Computed values

Compound, Symmetry, Theory, Result
AgAlAuGaTe4, "I-4, #82", r²SCAN+rVV10, net magnetic moment μ 0.00 μ_B/atom
Co3NiSi4, R3, DFT (r2SCAN), net magnetic moment μ 0.00 μ_B/atom
barium tetraborate, "R32, #155", DFT (r2SCAN), net magnetic moment μ 0.00 μ_B/atom
Cu3Mg2O6Ta, "C2/m, #12", DFT (r2SCAN), formation enthalpy -2.10 eV/atom